An Al substitutional on Hf adjacent to an Al substitutional on Hf in monoclinic HfO₂ (total magnetic moment 0 μB for q = 0 and 1 μB for q = -1, metastable configuration at q = -1) was studied in HISS (remark: a lower electronic state was found; one charge is never the lowest (negative U); one vibration describes it poorly; the host also self-traps holes; from an extrapolated curve; such barriers missed their lab check, and real ones can be far lower), where its Marcus capture barrier (hole capture at charge -1) equals 0.12 eV.
Within HSE, a C substitutional on O in monoclinic O₂Zr [P2₁/c] (O sublattice position coordinated by 3 Zr atoms, mean separation 2.09 Å, total spin magnetization 1 μB (charge state +5), 0 μB (charge state +4), metastable state of the +5 defect) (remark: it has rearranged away from the named sites; one charge is never the lowest (negative U); one vibration describes it poorly; such barriers missed their lab check, and real ones can be far lower) is found to have a Marcus capture barrier (electron capture at charge +5) of 0.52 eV.
Mg on Si's site next to Si on C's site in 4H-SiC [P63mc] (on the hexagonal site of Si and the quasi-cubic site of C, net spin 2 μB at charge +2 and 1 μB at charge +1, in a metastable form at charge +2) was studied in HSE (remark: it has rearranged away from the named sites; one charge is never the lowest (negative U); such barriers missed their lab check, and real ones can be far lower), where its Marcus capture barrier (electron capture at charge +2) equals 1.05 eV, its classical capture barrier from the configuration-coordinate curves (hole capture at charge +1) equals 0.04 eV and its Marcus capture barrier (hole capture at charge +1) equals 0.01 eV.
Within HSE, a Re substitutional on In in zinc-blende InP (overall spin moment 2 μB when the defect charge is +2, 1 μB when it is +1) (remark: such barriers missed their lab check, and real ones can be far lower) is found to have a Marcus capture barrier (electron capture at charge +2) of 2.40 eV, a classical capture barrier from the configuration-coordinate curves (hole capture at charge +1) of 0.03 eV and a Marcus capture barrier (hole capture at charge +1) of 0.02 eV.
Within HSE, interstitial W in zinc-blende AsGa (overall spin moment 2 μB when the defect charge is +2, 1 μB when it is +1) (remark: such barriers missed their lab check, and real ones can be far lower) is found to have a Marcus capture barrier (electron capture at charge +2) of 0.71 eV and a Marcus capture barrier (hole capture at charge +1) of 0.13 eV.
A missing Si atom adjacent to a Sb substitutional on Si in zinc-blende GeSi (alloy with ordered site occupancy, spin-only moment 0 μ_B at charge state +1, 1 μ_B at charge state 0) was studied in HSE (remark: the same atoms are lower as another defect; the spin is unsure; such barriers missed their lab check, and real ones can be far lower), where its Marcus capture barrier (electron capture at charge +1) equals 1.10 eV, its classical capture barrier from the configuration-coordinate curves (hole capture at charge 0) equals 0.09 eV and its Marcus capture barrier (hole capture at charge 0) equals 0.04 eV.
A Zn-on-Ga antisite adjacent to a Si substitutional on Ga in monoclinic GaInO₄Zn [P2/m] (cation-ordered cell, M = 1 μB at charge +1, M = 0 μB at charge 0) was studied in HSE (remark: from an extrapolated curve; such barriers missed their lab check, and real ones can be far lower), where its Marcus capture barrier (electron capture at charge +1) equals 0.93 eV, its classical capture barrier from the configuration-coordinate curves (hole capture at charge 0) equals 0.06 eV and its Marcus capture barrier (hole capture at charge 0) equals 0.09 eV.
Within r²SCAN, F on O's site next to S on O's site in alpha-quartz SiO2 [P3221] (net spin 1 μB at charge 0 and 0 μB at charge -1, in a metastable form at charge 0) (remark: it has rearranged away from the named sites; one charge is never the lowest (negative U); other motions may carry the capture; the carrier moves to other atoms on the way, and a lower barrier may exist; one vibration describes it poorly; such barriers missed their lab check, and real ones can be far lower) is found to have a Marcus capture barrier (hole capture at charge -1) of 0.11 eV.
A nitrogen–aluminum divacancy in w-AlN (overall spin moment 0 μB when the defect charge is 0, 1 μB when it is -1) was studied in r²SCAN (remark: a lower electronic state was found; other motions may carry the capture; the carrier moves to other atoms on the way, and a lower barrier may exist; such barriers missed their lab check, and real ones can be far lower), where its Marcus capture barrier (hole capture at charge -1) equals 0.06 eV.
A Pt substitutional on Ti in rutile (O₂Ti) (overall spin moment 1 μB when the defect charge is +1, 0 μB when it is 0) was studied in r²SCAN (remark: depends on the cell's size; from an extrapolated curve; such barriers missed their lab check, and real ones can be far lower), where its Marcus capture barrier (electron capture at charge +1) equals 0.96 eV.
Ga on Si's site next to Sn on Si's site in diamond cubic Si [Fd-3m] (net spin 1 μB at charge 0 and 0 μB at charge -1) was studied in HISS (remark: the pair isn't bound at some charges; such barriers missed their lab check, and real ones can be far lower), where its Marcus capture barrier (electron capture at charge 0) equals 1.26 eV and its Marcus capture barrier (hole capture at charge -1) equals 0.03 eV.
Within HSE, interstitial H adjacent to a missing Ga atom in beta-Ga₂O₃ [C2/m] (Ga sublattice position coordinated by 4 O atoms, mean separation 1.84 Å, total spin magnetization 2 μB (charge state 0), 1 μB (charge state -1), metastable state of the 0 defect) (remark: one charge is never the lowest (negative U); the spin is unsure; the carrier changes its orbital on the way; the host also self-traps holes; such barriers missed their lab check, and real ones can be far lower) is found to have a Marcus capture barrier (hole capture at charge -1) of 0.01 eV.